Calculated properties

Heusler Ni2ScSn by r2SCAN meta-GGA -> formation energy per atom -0.5 eV per atom